Calculated properties

| Crystal | Symmetry | System | Theory | Remark | Result |
|---|---|---|---|---|---|
| freestanding GaS monolayer with one S atom replaced by CH | - | - | r²SCAN+rVV10 | such values missed their lab check | (+1/0) defect level above the top of the valence band 0.13 eV; (+1/0) defect level below the bottom of the conduction band 2.67 eV; ε(+1/0) − E_vac -6.36 eV; (0/−1) defect level above the top of the valence band 0.68 eV; (0/−1) defect level below the bottom of the conduction band 2.12 eV; ε(0/-1) − E_vac -5.81 eV |
| GaAlAs₂:Zn (P-4m2, 12.5% of Ga sites, [Zn] = 1.4×10²¹ cm⁻³) | - | ordered alloy, periodic array of neutral dopants, at the undoped r2SCAN lattice, no spin-orbit coupling | HSE06 on r²SCAN geometries | this method missed its lab check | energy upshift ΔE of the fundamental absorption edge 0.390 eV; hole optical effective mass 0.495 mₑ; intraband plasma frequency 1.95 eV |
| reaction of the SiGe model cluster SiH(GeH₃)(OH)-GeH₃ with HF₂⁻ and NH₄⁺ in water that breaks the Si–Ge bond | - | 3 further explicit waters, etchant at 1 mol/L, its parts already together, associative path | PBE0-D3(BJ)/SMD//B3LYP-D4 | this method missed its lab check; the change with temperature is unreliable; ωB97M-V's barriers for Ge and SiGe are far above those from measured etch rates | log10 of the Eyring rate constant per bond (s⁻¹) at 80 °C and 1 M preassociated etchant 2.5 |
| SiH3SiH2 adsorbed on Si-terminated C54-TiSi2(111) precovered with 10.3 CH3 per nm² | - | 1.36 nm² cell | rev-vdW-DF2 | the surface itself rearranges; the layer rearranges into a higher form than its reference, and a lower one may exist; an adsorbed state may be short-lived; the layer has a lower arrangement that the search missed; may include a further rebuilding of the surface | shortest adsorbate-surface Si-Si bond length 2.29 Å; d(Si_ads–Ti_surf), shortest 3.16 Å; d(H_ads–Ti_surf), shortest 2.05 Å; longest Si-H bond length in the adsorbate 1.54 Å; silicon–silicon bond length in the adsorbate 2.37 Å |
| Ni(111) with 1.2 F/nm² on the terrace | - | etch step *Ni + *F → NiF(g) (the Ni is an adatom, and takes F from the terrace), 0.83 nm² cell | r²SCAN+rVV10 | - | net Bader charge on the reacting F atom at the saddle point -0.73 e |
| zero-bias MIM junction of FE Hf₀.₅Zr₀.₅O₂(001) (Pca2_1) with Ta(110) on both sides | - | 8 cation planes thick, ordered alloy, bcc Ta strained to fit the film, abrupt single-domain model, polarization counted from cubic fluorite | r²SCAN+rVV10 | not checked against measurements | internal electric field along the film normal (positive along the polarization) 3.3 MV/cm |
| interstitial H in amorphous In-Sn-Zn oxide (In:Sn:Zn = 4:1:1) | - | mean over sites | DD-PBE0 | a learned potential made the glass; not checked against measurements; leaves out levels buried in the valence band, so may be too shallow; some of its traps are shallow in r2SCAN, and may ionise in a larger cell | filled KS level relative to the conduction band edge, charge state -1, as a hydroxyl next to two trapped electrons -1.21 eV |
| amorphous In-Ga-Zn oxide (In:Ga:Zn = 2:1:3) | - | In atom (with a share of the trapped electrons; neighbours O at 2.16, 2.19, 2.25 and 2.35 Å; nearest metal Zn at 2.81 Å; 1.76 Å from the defect) at an O vacancy (charge 0; the missing O was bonded to 2 In and 2 Zn; nearest metals Zn at 1.4 Å, In at 1.8 Å, Zn at 1.9 Å, In at 2.5 Å and In at 3.5 Å) | LAK on r²SCAN geometries | such values missed their lab check, which had only other elements; a learned potential made the glass | ¹¹⁵In C_Q -143 MHz; η (EFG) 0.39 |
| Sn on Ga's site with added H near the interface of amorphous Al2O3 on β-Ga2O3(-201) | - | 0.5 Å into the β-Ga2O3 from interface 1 | TASK | one site in one model; a metastable level in HSE06; includes a wider rearrangement of the stack; the same calculation in HSE06 missed its lab check | (+1/0) charge-state transition level above the valence-band edge of β-Ga₂O₃ 1.18 eV |
| diamond cubic Si | Fd-3m | Au on Si's site next to interstitial Mn, charge +1, spin 3/2, about C3v symmetry, nucleus: Mn with 9 Si at 2.51 to 2.77 Å and 1 Au at 2.57 Å, part of the defect and with the most spin | hybrid DFT (HSE06) | transition-metal guests' couplings missed their lab check; may be spin-contaminated; sensitive to the k-mesh; the orbital term is left out, and may be large | isotropic ⁵⁵Mn HFC a_iso -79.4 MHz; dipolar part T of the ⁵⁵Mn hyperfine interaction (A∥ = a_iso + 2T) -1.34 MHz |
| amorphous Y2Si2O7 | - | one Ar atom, at one cell's bottleneck, in a ring of 4 Y, 2 Si and 6 O atoms, centred 1.83 Å from the nearest atom of the undisturbed glass, closest contact Ar to O 2.56 Å | r²SCAN+rVV10 | not checked against measurements; a learned potential made the glass; bonds of the glass change; one of the path's saddles is unconfirmed, so the barrier may be too low | percolation barrier for permeation through the glass, measured from the free gas 3.75 eV; diffusion barrier (highest point on the lowest-barrier path through the glass, relative to the lowest-energy site) 3.17 eV; change in the permeation barrier due to zero-point motion 0.03 eV |
| amorphous HfO2 with 6.7 F per nm² | - | etch step *HfF4 + HF(g) → *HfF4-F + H (on 1 O), where F is shared with Hf (HF splitting its H-F bond), at a site where one Hf atom starts bonded to O at 1.96, O at 2.03, O at 2.03, F at 2.16, F at 2.18, F at 2.25, F at 2.43 Å, 1.19 nm² cell | rev-vdW-DF2//r²SCAN+rVV10 | not checked against measurements; a barrierless path may exist; a higher saddle may lie on the way; one patch of a glass that a learned potential made; one site of one small amorphous model; other bonds change too; the product isn't quite the equation's; the saddle covers only a later part of the step; the saddle covers only part of the step; the surface is metastable, as it has a lower form | reverse activation energy 0.09 eV |